Calculated properties

## MnFePtNi (P4mm)
r²SCAN results
mean magnitude of the group velocity on the Fermi surface: 3.864 10⁵ m/s
spin polarization ratio near the Fermi energy: -56.46 %
largest local magnetic moment (spin contribution): 3.898 Bohr magnetons

## CuS (P42/mmc, #131), at p = 20 GPa
PBE results
mean magnitude of the group velocity on the Fermi surface: 6.751 10⁵ m/s